Calculated properties

According to PET-MAD-S 1.6 (machine-learned potential), chalcopyrite ZGP in I4̄2d ((001) plane strained biaxially by -2%) has a strain energy per atom of 6.152 meV per atom and an average in-plane normal stress (+ tensile, − compressive) of -2.536 GPa.
According to GGA-PBE, tetragonal Al1 N3 Sc1 Y1 in I4mm (external pressure of 12 GPa) has an a-axis lattice constant of 3.200 Å, a c lattice constant of 13.22 Å, a D_calc of 4.978 g/cm3, a mean nearest-neighbor separation of 2.051 Å, a d_min(Y–first shell) of 2.250 Å and a distance from yttrium to the furthest atom in its first coordination sphere of 2.373 Å.